With HSE06 + Boltzmann transport with a constant mean free path, we obtain for cubic ScNi in Pm-3m, cubic (at the r2SCAN equilibrium geometry) (remark: the same calculation in r2SCAN missed its lab check) a 1/(e·abs(mean R_H)) at 295 K of 15.5 ×10²² cm⁻³ and a Hall-effect mobility at 295 K per nm of carrier mean free path of 0.558 cm²/Vs. With HSE06 + Boltzmann transport with a constant mean free path, we obtain for hexagonal CaNi4B in P6/mmm, hexagonal (at the r2SCAN equilibrium geometry) (remark: the same calculation in r2SCAN missed its lab check) a 1/(e·abs(mean R_H)) at 295 K of 6.50 ×10²² cm⁻³ and a Hall-effect mobility at 295 K per nm of carrier mean free path of 0.536 cm²/Vs. With PBEsol + Boltzmann transport with a constant mean free path, we obtain for monoclinic Hg2AsF6 in C2/m, monoclinic (geometry optimized at the r²SCAN level, axis convention a < c < b) (remark: the same calculation in r2SCAN missed its lab check; without dispersion, so weakly bound layers or chains may lie too far apart; so anisotropic that a polycrystal's value can lie far from the mean; numerically unsure, as it hardly conducts in one direction) a 1/(e·abs(mean R_H)) at 295 K of 0.225 ×10²² cm⁻³. With r2SCAN+SOC + Boltzmann transport with a constant mean free path, we obtain for hexagonal Lu6MoSb2 in P-62m, hexagonal (at the r2SCAN equilibrium geometry) (remark: the same calculation in r2SCAN missed its lab check; without dispersion, so weakly bound layers or chains may lie too far apart; so anisotropic that a polycrystal's value can lie far from the mean) a 1/(e·abs(mean R_H)) at 295 K of 0.434 ×10²² cm⁻³ and a Hall-effect mobility at 295 K per nm of carrier mean free path of 1.41 cm²/Vs. Calculations on PdBi in Cmc21 (r2SCAN structure, axes b < a < c) with PBEsol + Boltzmann transport with a constant mean free path (remark: the same calculation in r2SCAN missed its lab check) yield a 1/(e·abs(mean R_H)) at 295 K of 6.82 ×10²² cm⁻³ and a Hall-effect mobility at 295 K per nm of carrier mean free path of 0.616 cm²/Vs. With r2SCAN + Boltzmann transport with a constant mean free path, we obtain for Zr5Pd9P7 in Amm2 (r2SCAN structure, axes a < c < b) (remark: this method missed its lab check) a 1/(e·abs(mean R_H)) at 295 K of 0.444 ×10²² cm⁻³ and a Hall-effect mobility at 295 K per nm of carrier mean free path of 2.58 cm²/Vs. Calculations on rhombohedral Hg (elemental mercury) in R-3m, rhombohedral (at the r2SCAN equilibrium geometry) with PBEsol + Boltzmann transport with a constant mean free path (remark: the same calculation in r2SCAN missed its lab check; the lattice has imaginary phonons at 295 K in one or more functionals) yield a 1/(e·abs(mean R_H)) at 295 K of 7.06 ×10²² cm⁻³ and a Hall-effect mobility at 295 K per nm of carrier mean free path of 0.730 cm²/Vs. With r2SCAN+SOC + Boltzmann transport with a constant mean free path, we obtain for hexagonal HfOsP in P-62m, hexagonal (at the r2SCAN equilibrium geometry) (remark: the same calculation in r2SCAN missed its lab check; so anisotropic that a polycrystal's value can lie far from the mean) a 1/(e·abs(mean R_H)) at 295 K of 1.97 ×10²² cm⁻³ and a Hall-effect mobility at 295 K per nm of carrier mean free path of 1.67 cm²/Vs.